Relaxed structures from a DFT study of atomic I adsorbed on Ru(0001) precovered with 1.3 hfac per nm²

They can include metastable forms and reference structures, such as a clean host or a free molecule. Learned potentials proposed many of the starting structures, and made any amorphous part.

A slab (C10F12H2IO4Ru100), relaxed in rev-vdW-DF2 with the first 50 atoms held:
129
Lattice="13.5531 0 0 -6.7765 11.7373 0 0 0 25" pbc="T T F"
Ru 0 1.565 6
Ru 2.711 1.565 6
Ru 5.421 1.565 6
Ru 8.132 1.565 6
Ru 10.842 1.565 6
Ru -1.355 3.912 6
Ru 1.355 3.912 6
Ru 4.066 3.912 6
Ru 6.777 3.912 6
Ru 9.487 3.912 6
Ru -2.711 6.26 6
Ru 0 6.26 6
Ru 2.711 6.26 6
Ru 5.421 6.26 6
Ru 8.132 6.26 6
Ru -4.066 8.607 6
Ru -1.355 8.607 6
Ru 1.355 8.607 6
Ru 4.066 8.607 6
Ru 6.776 8.607 6
Ru -5.421 10.955 6
Ru -2.711 10.955 6
Ru 0 10.955 6
Ru 2.711 10.955 6
Ru 5.421 10.955 6
Ru 1.355 0.782 8.138
Ru 4.066 0.782 8.138
Ru 6.777 0.782 8.138
Ru 9.487 0.782 8.138
Ru 12.198 0.782 8.138
Ru 0 3.13 8.138
Ru 2.711 3.13 8.138
Ru 5.421 3.13 8.138
Ru 8.132 3.13 8.138
Ru 10.843 3.13 8.138
Ru -1.355 5.477 8.138
Ru 1.355 5.477 8.138
Ru 4.066 5.477 8.138
Ru 6.777 5.477 8.138
Ru 9.487 5.477 8.138
Ru -2.711 7.825 8.138
Ru 0 7.825 8.138
Ru 2.711 7.825 8.138
Ru 5.421 7.825 8.138
Ru 8.132 7.825 8.138
Ru -4.066 10.172 8.138
Ru -1.355 10.172 8.138
Ru 1.355 10.172 8.138
Ru 4.066 10.172 8.138
Ru 6.777 10.172 8.138
Ru 5.413 10.954 10.247
Ru -0.004 1.562 10.268
Ru 2.702 1.573 10.285
Ru 5.432 1.568 10.274
Ru 8.143 1.571 10.285
Ru 10.845 1.57 10.27
Ru -1.351 3.913 10.279
Ru 1.349 3.909 10.286
Ru 4.083 3.919 10.265
Ru 6.776 3.914 10.272
Ru 9.481 3.911 10.29
Ru -2.704 6.259 10.285
Ru -0.004 6.261 10.287
Ru 2.71 6.256 10.267
Ru 5.429 6.271 10.255
Ru 8.135 6.25 10.281
Ru -4.064 8.609 10.286
Ru -1.349 8.6 10.262
Ru 1.358 8.601 10.276
Ru 4.062 8.604 10.266
Ru 6.787 8.609 10.268
Ru -2.713 10.94 10.286
Ru -5.422 10.963 10.269
Ru 0.002 10.951 10.274
Ru 2.706 10.958 10.268
Ru 6.796 0.729 12.322
Ru 4.118 0.755 12.304
Ru 9.487 0.765 12.335
Ru 10.809 3.142 12.332
Ru 2.793 3.16 12.333
Ru -1.343 5.423 12.33
Ru 1.345 5.486 12.331
Ru 9.522 5.489 12.337
Ru 2.729 7.828 12.328
Ru 8.128 7.8 12.33
Ru 5.414 7.866 12.321
Ru -4.105 10.217 12.348
Ru 1.392 10.186 12.324
Ru 4.031 10.152 12.318
Ru 1.422 0.81 12.442
Ru 12.139 0.772 12.393
Ru 0.037 3.123 12.359
Ru 8.125 3.101 12.366
Ru 4.06 5.542 12.382
Ru 6.799 5.541 12.42
Ru -2.732 7.817 12.354
Ru 0.033 7.807 12.364
Ru 6.742 10.139 12.385
Ru -1.344 10.19 12.362
Ru 5.428 3.049 12.453
O 0.497 1.938 14.075
O 4.016 3.322 14.09
O 6.829 3.276 14.064
O -4.88 11.244 14.09
C -0.642 1.183 14.335
C 4.132 4.69 14.334
C -6.117 10.651 14.338
C 6.752 4.634 14.359
C 6.232 11.471 14.432
C 5.457 5.292 14.455
I -1.359 8.592 14.56
F 11.623 3.092 15.043
F 1.836 4.878 15.028
H 5.474 6.244 14.991
H 5.406 10.995 14.965
F 9.05 4.789 15.075
F -4.996 8.718 15.179
C 12.026 1.835 15.396
C 3.126 5.153 15.386
C 7.556 9.599 15.433
C 7.752 4.992 15.456
F 10.908 1.112 15.638
F 3.203 6.487 15.611
F 6.408 8.893 15.595
F 7.648 6.279 15.841
F 7.55 4.217 16.547
F -0.858 1.962 16.564
F 3.337 4.528 16.566
F -5.712 10.176 16.626

A slab (C10F12H2IO4Ru100), relaxed in rev-vdW-DF2 with the first 50 atoms held:
129
Lattice="13.5531 0 0 -6.7765 11.7373 0 0 0 25" pbc="T T F"
Ru 0 1.565 6
Ru 2.711 1.565 6
Ru 5.421 1.565 6
Ru 8.132 1.565 6
Ru 10.842 1.565 6
Ru -1.355 3.912 6
Ru 1.355 3.912 6
Ru 4.066 3.912 6
Ru 6.777 3.912 6
Ru 9.487 3.912 6
Ru -2.711 6.26 6
Ru 0 6.26 6
Ru 2.711 6.26 6
Ru 5.421 6.26 6
Ru 8.132 6.26 6
Ru -4.066 8.607 6
Ru -1.355 8.607 6
Ru 1.355 8.607 6
Ru 4.066 8.607 6
Ru 6.776 8.607 6
Ru -5.421 10.955 6
Ru -2.711 10.955 6
Ru 0 10.955 6
Ru 2.711 10.955 6
Ru 5.421 10.955 6
Ru 1.355 0.782 8.138
Ru 4.066 0.782 8.138
Ru 6.777 0.782 8.138
Ru 9.487 0.782 8.138
Ru 12.198 0.782 8.138
Ru 0 3.13 8.138
Ru 2.711 3.13 8.138
Ru 5.421 3.13 8.138
Ru 8.132 3.13 8.138
Ru 10.843 3.13 8.138
Ru -1.355 5.477 8.138
Ru 1.355 5.477 8.138
Ru 4.066 5.477 8.138
Ru 6.777 5.477 8.138
Ru 9.487 5.477 8.138
Ru -2.711 7.825 8.138
Ru 0 7.825 8.138
Ru 2.711 7.825 8.138
Ru 5.421 7.825 8.138
Ru 8.132 7.825 8.138
Ru -4.066 10.172 8.138
Ru -1.355 10.172 8.138
Ru 1.355 10.172 8.138
Ru 4.066 10.172 8.138
Ru 6.777 10.172 8.138
Ru 4.05 3.902 10.242
Ru 2.719 10.952 10.242
Ru -0.015 1.57 10.276
Ru 2.695 1.564 10.27
Ru 5.432 1.568 10.285
Ru 8.127 1.56 10.27
Ru 10.839 1.572 10.268
Ru -1.357 3.93 10.29
Ru 1.351 3.922 10.276
Ru 6.781 3.916 10.291
Ru 9.476 3.914 10.28
Ru -2.712 6.26 10.286
Ru 0.005 6.252 10.303
Ru 2.694 6.27 10.254
Ru 5.438 6.266 10.255
Ru 8.135 6.266 10.28
Ru -4.072 8.592 10.272
Ru -1.367 8.608 10.284
Ru 1.335 8.608 10.277
Ru 4.068 8.599 10.261
Ru 6.777 8.607 10.28
Ru -5.429 10.95 10.277
Ru -2.703 10.938 10.281
Ru 0.003 10.966 10.268
Ru 5.43 10.957 10.269
Ru 1.325 0.762 12.333
Ru 4.033 0.792 12.312
Ru 12.185 0.77 12.327
Ru -0.05 3.129 12.334
Ru 5.392 3.171 12.313
Ru 10.848 3.15 12.327
Ru -1.389 5.501 12.346
Ru 4.102 5.479 12.293
Ru 6.8 5.478 12.337
Ru 9.483 5.477 12.339
Ru -2.72 7.819 12.335
Ru -0.021 7.818 12.338
Ru 8.123 7.817 12.335
Ru 2.76 7.864 12.333
Ru 4.105 10.2 12.306
Ru 6.747 10.17 12.336
Ru 9.549 0.768 12.389
Ru 2.69 3.15 12.352
Ru 8.098 3.13 12.373
Ru 5.368 7.822 12.387
Ru -4.079 10.147 12.353
Ru 1.393 10.148 12.378
Ru -1.324 10.202 12.357
Ru 6.712 0.814 12.463
Ru 1.354 5.484 12.496
O 7.657 1.91 14.086
O 3.968 7.522 14.071
O -0.535 11.198 14.101
C 8.791 1.143 14.34
O 2.457 3.394 14.335
C 3.78 6.128 14.284
C 0.703 10.61 14.347
C 1.902 11.431 14.447
C 1.756 4.527 14.51
C 2.326 5.838 14.492
I -4.084 11.729 14.556
F -0.193 3.212 14.929
H 1.765 6.615 15.023
F -0.239 8.495 15.027
H 2.734 10.95 14.967
F 10.083 3.047 15.051
F 6.017 6.043 15.146
C 9.688 1.787 15.397
C 0.542 4.284 15.4
C 4.723 5.673 15.397
C 0.59 9.52 15.41
F -0.299 5.336 15.489
F 10.811 1.063 15.617
F 4.721 4.336 15.575
F 1.787 8.966 15.705
F 9.035 1.899 16.575
F 4.386 6.242 16.584
F 0.07 10.016 16.554
F 0.922 3.954 16.651

A slab (C10F12H2IO4Ru100), relaxed in rev-vdW-DF2 with the first 50 atoms held:
129
Lattice="13.5531 0 0 -6.7765 11.7373 0 0 0 25" pbc="T T F"
Ru 0 1.565 6
Ru 2.711 1.565 6
Ru 5.421 1.565 6
Ru 8.132 1.565 6
Ru 10.842 1.565 6
Ru -1.355 3.912 6
Ru 1.355 3.912 6
Ru 4.066 3.912 6
Ru 6.777 3.912 6
Ru 9.487 3.912 6
Ru -2.711 6.26 6
Ru 0 6.26 6
Ru 2.711 6.26 6
Ru 5.421 6.26 6
Ru 8.132 6.26 6
Ru -4.066 8.607 6
Ru -1.355 8.607 6
Ru 1.355 8.607 6
Ru 4.066 8.607 6
Ru 6.776 8.607 6
Ru -5.421 10.955 6
Ru -2.711 10.955 6
Ru 0 10.955 6
Ru 2.711 10.955 6
Ru 5.421 10.955 6
Ru 1.355 0.782 8.138
Ru 4.066 0.782 8.138
Ru 6.777 0.782 8.138
Ru 9.487 0.782 8.138
Ru 12.198 0.782 8.138
Ru 0 3.13 8.138
Ru 2.711 3.13 8.138
Ru 5.421 3.13 8.138
Ru 8.132 3.13 8.138
Ru 10.843 3.13 8.138
Ru -1.355 5.477 8.138
Ru 1.355 5.477 8.138
Ru 4.066 5.477 8.138
Ru 6.777 5.477 8.138
Ru 9.487 5.477 8.138
Ru -2.711 7.825 8.138
Ru 0 7.825 8.138
Ru 2.711 7.825 8.138
Ru 5.421 7.825 8.138
Ru 8.132 7.825 8.138
Ru -4.066 10.172 8.138
Ru -1.355 10.172 8.138
Ru 1.355 10.172 8.138
Ru 4.066 10.172 8.138
Ru 6.777 10.172 8.138
Ru 6.778 3.912 10.246
Ru 5.433 10.954 10.243
Ru -0.004 1.569 10.268
Ru 2.7 1.574 10.284
Ru 5.408 1.571 10.268
Ru 8.132 1.559 10.27
Ru 10.841 1.559 10.268
Ru -1.364 3.916 10.278
Ru 1.361 3.915 10.292
Ru 4.064 3.924 10.267
Ru 9.501 3.919 10.277
Ru -2.717 6.263 10.275
Ru -0.01 6.262 10.277
Ru 2.706 6.253 10.289
Ru 5.414 6.254 10.271
Ru 8.127 6.262 10.266
Ru -4.064 8.612 10.283
Ru -1.365 8.607 10.262
Ru 1.343 8.618 10.284
Ru 4.071 8.61 10.285
Ru 6.768 8.605 10.274
Ru -5.421 10.96 10.272
Ru -2.718 10.956 10.279
Ru -0.002 10.955 10.281
Ru 2.714 10.964 10.265
Ru 1.357 0.785 12.332
Ru 4.05 0.767 12.329
Ru 6.733 0.815 12.316
Ru 0.017 3.149 12.331
Ru 8.12 3.144 12.298
Ru -1.376 5.433 12.328
Ru 1.289 5.5 12.327
Ru 9.484 5.473 12.331
Ru 2.669 7.836 12.322
Ru 8.142 7.837 12.326
Ru 6.803 10.146 12.319
Ru -4.11 10.202 12.327
Ru 1.384 10.232 12.343
Ru 12.262 0.765 12.385
Ru 5.459 3.092 12.398
Ru 10.82 3.133 12.372
Ru 2.698 3.16 12.368
Ru 6.838 5.46 12.391
Ru -2.741 7.812 12.365
Ru 0.001 7.825 12.351
Ru 5.406 7.801 12.36
Ru 4.106 10.148 12.383
Ru -1.37 10.208 12.353
Ru 9.406 0.81 12.467
Ru 3.984 5.521 12.473
O 10.369 1.904 14.078
O 3.516 4.16 14.089
O 4.932 6.596 14.083
O 2.163 11.203 14.1
C 11.499 1.13 14.335
C 4.746 3.561 14.345
C 6.066 5.827 14.338
C 3.399 10.602 14.342
C 5.951 4.376 14.439
C 4.602 11.418 14.442
I -1.364 8.639 14.56
F 2.519 8.433 14.941
H 6.777 3.897 14.968
H 5.43 10.937 14.966
F 3.721 1.513 15.087
F -0.778 3.033 15.073
F 7.315 7.738 15.1
C 12.387 1.767 15.402
C 4.634 2.473 15.411
C 6.944 6.464 15.414
C 3.279 9.493 15.385
F -0.04 1.047 15.62
F 5.816 1.846 15.622
F 8.08 5.756 15.624
F 4.476 8.996 15.746
F 2.662 9.945 16.499
F 11.728 1.862 16.581
F 4.234 3 16.592
F 6.284 6.535 16.594

A slab (C10F12H2IO4Ru100), relaxed in rev-vdW-DF2 with the first 50 atoms held:
129
Lattice="13.5531 0 0 -6.7765 11.7373 0 0 0 25" pbc="T T F"
Ru 0 1.565 6
Ru 2.711 1.565 6
Ru 5.421 1.565 6
Ru 8.132 1.565 6
Ru 10.842 1.565 6
Ru -1.355 3.912 6
Ru 1.355 3.912 6
Ru 4.066 3.912 6
Ru 6.777 3.912 6
Ru 9.487 3.912 6
Ru -2.711 6.26 6
Ru 0 6.26 6
Ru 2.711 6.26 6
Ru 5.421 6.26 6
Ru 8.132 6.26 6
Ru -4.066 8.607 6
Ru -1.355 8.607 6
Ru 1.355 8.607 6
Ru 4.066 8.607 6
Ru 6.776 8.607 6
Ru -5.421 10.955 6
Ru -2.711 10.955 6
Ru 0 10.955 6
Ru 2.711 10.955 6
Ru 5.421 10.955 6
Ru 1.355 0.782 8.138
Ru 4.066 0.782 8.138
Ru 6.777 0.782 8.138
Ru 9.487 0.782 8.138
Ru 12.198 0.782 8.138
Ru 0 3.13 8.138
Ru 2.711 3.13 8.138
Ru 5.421 3.13 8.138
Ru 8.132 3.13 8.138
Ru 10.843 3.13 8.138
Ru -1.355 5.477 8.138
Ru 1.355 5.477 8.138
Ru 4.066 5.477 8.138
Ru 6.777 5.477 8.138
Ru 9.487 5.477 8.138
Ru -2.711 7.825 8.138
Ru 0 7.825 8.138
Ru 2.711 7.825 8.138
Ru 5.421 7.825 8.138
Ru 8.132 7.825 8.138
Ru -4.066 10.172 8.138
Ru -1.355 10.172 8.138
Ru 1.355 10.172 8.138
Ru 4.066 10.172 8.138
Ru 6.777 10.172 8.138
Ru 5.416 1.56 10.249
Ru 0.003 1.562 10.277
Ru 2.713 1.571 10.261
Ru 8.13 1.57 10.272
Ru 10.832 1.551 10.28
Ru -1.345 3.912 10.277
Ru 1.367 3.916 10.284
Ru 4.067 3.916 10.273
Ru 6.774 3.909 10.264
Ru 9.48 3.92 10.286
Ru -2.693 6.265 10.263
Ru 0.002 6.262 10.272
Ru 2.706 6.258 10.288
Ru 5.423 6.262 10.281
Ru 8.127 6.257 10.285
Ru -4.071 8.606 10.27
Ru -1.345 8.617 10.256
Ru 1.36 8.598 10.283
Ru 4.077 8.612 10.287
Ru 6.77 8.6 10.277
Ru -5.418 10.948 10.276
Ru 5.42 10.944 10.273
Ru -2.717 10.953 10.264
Ru 0.012 10.957 10.263
Ru 2.718 10.957 10.284
Ru 1.375 0.783 12.35
Ru 4.047 0.765 12.314
Ru 12.195 0.782 12.35
Ru 0.015 3.102 12.32
Ru 2.722 3.123 12.33
Ru 10.885 3.105 12.3
Ru 4.036 5.487 12.334
Ru 9.571 5.51 12.335
Ru 2.755 7.846 12.337
Ru 5.425 7.802 12.333
Ru 8.117 7.826 12.328
Ru 1.364 10.147 12.332
Ru -4.026 10.167 12.33
Ru -1.362 10.214 12.319
Ru 4.038 10.163 12.338
Ru 6.744 0.743 12.392
Ru 9.47 0.809 12.363
Ru 5.362 3.117 12.394
Ru 8.194 3.167 12.442
Ru 1.35 5.449 12.367
Ru 6.813 5.46 12.354
Ru -2.719 7.891 12.378
Ru 0.024 7.888 12.421
Ru 6.782 10.146 12.351
Ru -1.353 5.394 12.459
O 8.677 1.863 14.08
O 7.266 4.285 14.079
O 0.054 5.622 14.065
O -2.759 5.678 14.093
C 7.446 1.263 14.34
C 6.13 3.525 14.335
C -2.642 7.047 14.332
C 6.237 2.075 14.432
C -0.023 6.98 14.36
C -1.314 7.644 14.455
I 6.786 11.717 14.567
H 5.414 1.593 14.965
F 4.824 5.425 15.032
F 8.617 7.228 15.033
H -1.293 8.597 14.989
F 2.267 7.083 15.098
F 1.822 11.099 15.215
C 7.58 0.224 15.447
C 5.236 4.172 15.391
C -3.646 7.515 15.383
C 0.975 7.336 15.459
F 4.121 3.441 15.629
F -3.578 8.853 15.592
F -0.335 11.236 15.605
F 0.903 8.635 15.811
F 7.838 0.824 16.636
F 5.896 4.307 16.562
F 0.735 6.594 16.566
F -3.427 6.907 16.57
